Calculated properties

Compound  Functional  Interatomic distance from nickel to the phosphorus atom of the leaving ligand in the reactant [Å]  Σ(Wiberg-Mayer bond orders) to the leaving ligand  Compliance-based force constant of the bond that breaks [N/m]  QTAIM charge of the leaving ligand in the reactant [e]  Electronic bond dissociation energy without fragment relaxation [kJ/mol]
gas-phase reaction Ni(PMe3)2 → Ni(PMe3) + PMe3  PBE0-D3(BJ)  2.100  0.58  167  0.09  186
gas-phase reaction Ni(CO)3(PMe3) → Ni(CO)3 + PMe3  PBE0-D3(BJ)  2.198  0.30  136  0.24  182